Calculated properties

According to PET-OMAD-S (machine-learned potential), δ2-MoN (under uniaxial strain of -4.5% in the [1-100] direction, other dimensions fixed) has a lowest optical phonon at the zone centre (negative if imaginary) of 184.3 cm⁻¹.